[r2SCAN+rVV10] Y7CoI12 (R-3): second-order elastic constant C11 = 45.0 GPa, second-order elastic constant C12 = 13.2 GPa, second-order elastic constant C13 = 10.8 GPa, second-order elastic constant C33 = 37.2 GPa, second-order elastic constant C44 = 13.6 GPa, second-order elastic constant C14 = 2.6 GPa
[r²SCAN] SrHg₂ (P6/mmm): second-order elastic constant C11 = 78.9 GPa, second-order elastic constant C12 = 41.5 GPa, second-order elastic constant C13 = 21.3 GPa, second-order elastic constant C33 = 38.8 GPa, second-order elastic constant C44 = 12.2 GPa
[r²SCAN] TbPtSn (Pnma): second-order elastic constant C44 = 54.7 GPa, second-order elastic constant C55 = 45.3 GPa, second-order elastic constant C66 = 43.8 GPa
[r²SCAN] johachidolite CaAlB₃O₇: second-order elastic constant C44 = 128 GPa, second-order elastic constant C55 = 104 GPa, second-order elastic constant C66 = 99.6 GPa